Benchmark for Rb2Fe(SO4)2·6H2O (P21/c)

Density: calculated: r2SCAN+U 2.54 g/cm³ | lab: 2.516 g/cm³